Calculated properties

Formula, Space group, Case, Functional, Remark, Result
Ba3OsN3, P63/m, -, r2SCAN, -, bulk modulus 55 GPa
YNi5Al7, Imm2, -, r2SCAN, -, root-mean-square Fermi velocity 3.46 10⁵ m/s; plasma frequency along a 2.14 eV; plasma frequency along b 2.09 eV; plasma frequency along c 3.51 eV
Cu2HgGeTeSe3(11-1) surface, Cm, -, r2SCAN, -, surface energy 0.37 J/m²
NaNi3H6, C2/m, -, r2SCAN, -, shear modulus 23 GPa; Young's modulus 60 GPa
Ba4Cu2Sc2O9, Fmmm, -, r2SCAN, -, volume 16.0 Å³ per atom
Ba2ZnTeO6, Fm-3m, -, HSE06, -, "electronic permittivity 3.96; lowest optical vibration at Γ 119 cm⁻¹; highest vibration at Γ, with the longitudinal shift 732 cm⁻¹"
MgCu4In, F-43m, -, PBEsol, -, volume 14.0 Å³ per atom
Ca48SnGe7O64, Fm-3m, -, r2SCAN, -, volume 13.9 Å³ per atom
CaAu, Cmcm, (010) surface, r2SCAN, -, surface energy 0.62 J/m²
YAgGe, P-62m, -, r2SCAN, -, net magnetic moment 0.00 μB per atom
Ti6Al7, P4/m, -, r2SCAN, -, bulk modulus 117 GPa
NiBe7Sn8As16, I-4, -, r2SCAN, -, formation energy -0.22 eV per atom
PdTl2As, R3m, -, r2SCAN, -, bulk modulus 34 GPa
Zn4TeSe3, R3m, interstitial Al, r2SCAN+rVV10, -, voltage for one added Al atom -1.26 V; volume that one added Al atom takes up 28.1 Å³; change of the cell's net moment with one Al atom added 0.89 μB
LuAg8Zn16Al7O32, I-42m, -, r2SCANh, -, volume 12.3 Å³ per atom
Cu2CdGeTe2Se2, C2, (100) surface, RPBE, relaxed again to a volume 9% larger than its try's, adsorption energy of H by RPBE 0.88 eV